Simulation summary

Within SevenNet-0 (machine-learned potential), TaPd8 (I4/mmm) is found to have a bulk modulus K of 165 GPa.
Within r2SCAN meta-GGA, HfTi2B4 (Immm) is found to have a bulk modulus K of 231 GPa.
Ru2CoPt4Ag (P4/mmm) was studied in PET-OMat-S (machine-learned potential), where its bulk modulus K equals 212 GPa.
LaRuPb (P4/nmm) was studied in GGA-PBEsol, where its bulk modulus K equals 69 GPa.